Calculated properties

The reaction MoCl5 → MoCl4* + Cl* at a full inhibitor layer of hexafluoroacetylacetone (enol) (bound by Hhfac + OH* → C5HO2F6* + H2O; 2.7 per nm²) on a-Al2O3 (7.2 OH/nm²) (1.11 nm² slab cell, gas phase at 10 Pa) was studied in transition-state theory on rev-vdW-DF2//r2SCAN+rVV10 (remark: not checked against measurements; an unconfirmed saddle; one patch of a glass that a learned potential made; the slab has a lower form; with estimated vibrations), where its Arrhenius activation energy of the reaction from the adsorbed state at 400 °C equals 2.14 eV, its log10 k_fwd (k_fwd in s⁻¹, adsorbed reactant) at 400 °C equals -5.7 and its base-10 logarithm of the per-site forward rate in s⁻¹ at 400 °C, assuming no reverse reaction equals -16.2.